RhCo6Al (space group P-6m2) | PET-OMat-S (machine-learned potential) | shear modulus (Hill average) 73.49 GPa | Young's modulus (Hill average) 178.9 GPa | elastic constant C11 205.7 GPa | elastic constant C12 81.46 GPa | elastic constant C13 25.36 GPa | elastic constant C33 274.0 GPa
PtPd4Cu3 (space group Pmmm) | PET-OMAD-S (machine-learned potential) | shear modulus (Hill average) 55.09 GPa | Young's modulus (Hill average) 150.5 GPa | Poisson's ratio (Hill average) 0.366 | longitudinal speed of sound in a polycrystal 4.568 km/s | transverse speed of sound in a polycrystal 2.101 km/s | elastic Debye temperature 296.0 K
HfZr7C4As (space group R3m) | MACE-MPA-0 (machine-learned potential) | shear modulus (Hill average) 55.79 GPa | Young's modulus (Hill average) 142.9 GPa | elastic constant C11 243.5 GPa | elastic constant C12 79.81 GPa | elastic constant C13 62.17 GPa | elastic constant C33 132.1 GPa
Ta6FeBi2 (space group P-62m) | MACE-MPA-0 (machine-learned potential) | shear modulus (Hill average) 54.97 GPa | Young's modulus (Hill average) 149.4 GPa | elastic constant C11 227.9 GPa | elastic constant C12 149.6 GPa | elastic constant C13 147.8 GPa | elastic constant C33 242.5 GPa
InAl7As7P (space group Cm) | PET-OMat-S (machine-learned potential) | shear modulus (Hill average) 38.21 GPa | Young's modulus (Hill average) 96.05 GPa | Poisson's ratio (Hill average) 0.257 | Vickers hardness (empirical estimate) 5.770 GPa | longitudinal speed of sound in a polycrystal 5.588 km/s | transverse speed of sound in a polycrystal 3.197 km/s
Sc3InS6 (space group Cmc21) | PET-MAD-S 1.6 (machine-learned potential) | shear modulus (Hill average) 30.76 GPa | Young's modulus (Hill average) 80.32 GPa | Poisson's ratio (Hill average) 0.306 | longitudinal speed of sound in a polycrystal 5.566 km/s | transverse speed of sound in a polycrystal 2.945 km/s | elastic Debye temperature 357.0 K
HfScIr2 (space group Fm-3m) | CHGNet 0.3.0 (machine-learned potential) (remark: doubtful: the cell is unstable against strain in DFT) | shear modulus (Hill average) 14.93 GPa | Young's modulus (Hill average) 43.50 GPa | elastic constant C11 176.5 GPa | elastic constant C12 163.6 GPa | elastic constant C44 25.82 GPa | Poisson's ratio (Hill average) 0.457
Hf3RhMn2Al3 (space group P-62m) | MACE-MPA-0 (machine-learned potential) (remark: doubtful: it relaxed to a cell whose proportions differ from the given one's by over 8%) | shear modulus (Hill average) 49.60 GPa | Young's modulus (Hill average) 130.0 GPa | elastic constant C11 190.7 GPa | elastic constant C12 83.15 GPa | elastic constant C13 98.84 GPa | elastic constant C33 116.5 GPa
CaLiBi (space group P63/mmc) | rev-vdW-DF2 | shear modulus (Hill average) 26.30 GPa | Young's modulus (Hill average) 62.22 GPa | elastic constant C11 79.42 GPa | elastic constant C12 16.19 GPa | elastic constant C13 18.82 GPa | elastic constant C33 40.69 GPa
MnFe3N4 (space group Pc) | MACE-MPA-0 (machine-learned potential) | shear modulus (Hill average) 14.76 GPa | Young's modulus (Hill average) 41.74 GPa | highest zone-centre vibration of the computed cell 425.6 cm⁻¹ | energy relative to the I-42m order -5.761 meV/atom | Poisson's ratio (Hill average) 0.414 | longitudinal speed of sound in a polycrystal 4.070 km/s
MoRh6Ga (space group P4/mmm) | SevenNet-0 (machine-learned potential) | shear modulus (Hill average) 53.52 GPa | Young's modulus (Hill average) 149.6 GPa | elastic constant C11 335.3 GPa | elastic constant C12 175.1 GPa | elastic constant C13 220.5 GPa | elastic constant C33 280.1 GPa
C14H8Se2 (space group P21/c) | PET-OMAD-S+D3(BJ) (machine-learned potential) | shear modulus (Hill average) 5.93 GPa | Young's modulus (Hill average) 15.24 GPa | Poisson's ratio (Hill average) 0.285
Ba2SrCaS4 (space group Imma) | PET-OMat-S+D3(BJ) (machine-learned potential) | shear modulus (Hill average) 30.30 GPa | Young's modulus (Hill average) 75.40 GPa | highest zone-centre vibration of the computed cell 253.5 cm⁻¹ | energy relative to the P2/m order 0.085 meV/atom | Poisson's ratio (Hill average) 0.244 | longitudinal speed of sound in a polycrystal 4.810 km/s
ZrTaGeSn (space group P3m1) | PET-MAD-S 1.6 (machine-learned potential) | shear modulus (Hill average) 51.35 GPa | Young's modulus (Hill average) 135.0 GPa | elastic constant C11 154.8 GPa | elastic constant C12 103.3 GPa | elastic constant C13 104.2 GPa | elastic constant C33 156.7 GPa
CoPd3Ge2Si2 (space group P4mm) | PET-OMat-S (machine-learned potential) | shear modulus (Hill average) 44.77 GPa | Young's modulus (Hill average) 121.5 GPa | elastic constant C11 159.9 GPa | elastic constant C12 139.9 GPa | elastic constant C13 119.0 GPa | elastic constant C33 202.0 GPa
Ba3ScTi2O9 (space group P-3m1) | MACE-MPA-0 (machine-learned potential) | shear modulus (Hill average) 75.26 GPa | Young's modulus (Hill average) 191.0 GPa | elastic constant C11 245.5 GPa | elastic constant C12 90.44 GPa | elastic constant C13 83.51 GPa | elastic constant C33 233.7 GPa
Co3Ni2 (space group P4/mmm) | EAM (force field) | shear modulus (Hill average) 71.16 GPa | Young's modulus (Hill average) 188.6 GPa | elastic constant C11 303.7 GPa | elastic constant C12 81.83 GPa | elastic constant C13 154.1 GPa | elastic constant C33 226.8 GPa
In6P4SbAs (space group C222) | GFN1-xTB (tight binding) | shear modulus (Hill average) 15.20 GPa | Young's modulus (Hill average) 42.13 GPa | Poisson's ratio (Hill average) 0.386 | Vickers hardness (empirical estimate) 2.296 GPa | longitudinal speed of sound in a polycrystal 4.040 km/s | transverse speed of sound in a polycrystal 1.743 km/s
MgMn4Se2Te3 (space group I-4m2) | MACE-MPA-0 (machine-learned potential) | shear modulus (Hill average) 13.32 GPa | Young's modulus (Hill average) 36.05 GPa | elastic constant C11 64.18 GPa | elastic constant C12 24.20 GPa | elastic constant C13 34.25 GPa | elastic constant C33 55.65 GPa
Sr5BiPO2 (space group Cm) | MACE-MPA-0 (machine-learned potential) | shear modulus (Hill average) 19.59 GPa | Young's modulus (Hill average) 50.23 GPa | Poisson's ratio (Hill average) 0.282 | longitudinal speed of sound in a polycrystal 3.710 km/s | transverse speed of sound in a polycrystal 2.045 km/s | elastic Debye temperature 223.5 K
VFeGaC (space group P-3m1) | MACE-MPA-0 (machine-learned potential) | shear modulus (Hill average) 72.92 GPa | Young's modulus (Hill average) 191.2 GPa | elastic constant C11 296.3 GPa | elastic constant C12 125.0 GPa | elastic constant C13 124.4 GPa | elastic constant C33 202.5 GPa
Sc4Co2NiZn (space group R-3m) | MACE-MPA-0 (machine-learned potential) | shear modulus (Hill average) 46.72 GPa | Young's modulus (Hill average) 122.0 GPa | elastic constant C11 164.8 GPa | elastic constant C12 75.74 GPa | elastic constant C13 75.46 GPa | elastic constant C33 158.6 GPa
Au4In3Sn3 (space group P2/c) | PET-OMat-S (machine-learned potential) | shear modulus (Hill average) 6.50 GPa | Young's modulus (Hill average) 18.75 GPa | Poisson's ratio (Hill average) 0.442 | longitudinal speed of sound in a polycrystal 2.505 km/s | transverse speed of sound in a polycrystal 0.809 km/s | elastic Debye temperature 93.90 K
Ga5Al3Se7S (space group P3m1) | PET-OMat-S+D3(BJ) (machine-learned potential) | shear modulus (Hill average) 19.11 GPa | Young's modulus (Hill average) 47.48 GPa | elastic constant C11 96.06 GPa | elastic constant C12 25.09 GPa | elastic constant C13 8.43 GPa | elastic constant C33 36.73 GPa
CdHg3S4 (space group P-43m) | PBEsol | shear modulus (Hill average) 16.05 GPa | Young's modulus (Hill average) 44.23 GPa | elastic constant C11 71.98 GPa | elastic constant C12 54.83 GPa | elastic constant C44 24.38 GPa | Poisson's ratio (Hill average) 0.378
FeRh2Ga3 (space group P4/mmm) | PET-OMat-S (machine-learned potential) | shear modulus (Hill average) 78.10 GPa | Young's modulus (Hill average) 204.3 GPa | elastic constant C11 279.6 GPa | elastic constant C12 122.5 GPa | elastic constant C13 125.2 GPa | elastic constant C33 288.6 GPa
Ca2RuSbO6 (space group C2/m) | MACE-MPA-0 (machine-learned potential) | shear modulus (Hill average) 42.41 GPa | Young's modulus (Hill average) 115.9 GPa | Poisson's ratio (Hill average) 0.366 | longitudinal speed of sound in a polycrystal 6.158 km/s | transverse speed of sound in a polycrystal 2.827 km/s | elastic Debye temperature 408.8 K
Sn4S2SeTe (space group R3m) | PET-OMat-S (machine-learned potential) | shear modulus (Hill average) 8.93 GPa | Young's modulus (Hill average) 24.53 GPa | elastic constant C11 68.63 GPa | elastic constant C12 23.31 GPa | elastic constant C13 26.45 GPa | elastic constant C33 29.65 GPa
Ag2Zn3Ga3 (space group R32) | PET-OMat-S (machine-learned potential) | shear modulus (Hill average) 16.07 GPa | Young's modulus (Hill average) 44.64 GPa | elastic constant C11 87.97 GPa | elastic constant C12 55.20 GPa | elastic constant C13 59.56 GPa | elastic constant C33 79.21 GPa
MgGeTe2 (space group P4/mmm) | PET-OMAD-S (machine-learned potential) | shear modulus (Hill average) 32.66 GPa | Young's modulus (Hill average) 80.99 GPa | elastic constant C11 92.02 GPa | elastic constant C12 49.41 GPa | elastic constant C13 14.36 GPa | elastic constant C33 126.5 GPa
Cd7BeS6Se2 (space group P3m1) | SevenNet-0 (machine-learned potential) | shear modulus (Hill average) 11.15 GPa | Young's modulus (Hill average) 31.25 GPa | elastic constant C11 67.98 GPa | elastic constant C12 46.75 GPa | elastic constant C13 39.46 GPa | elastic constant C33 91.01 GPa
TiRuRhTl (space group F-43m) | PET-OMat-S (machine-learned potential) | shear modulus (Hill average) 68.96 GPa | Young's modulus (Hill average) 183.1 GPa | elastic constant C11 257.4 GPa | elastic constant C12 136.9 GPa | elastic constant C44 75.48 GPa | Poisson's ratio (Hill average) 0.328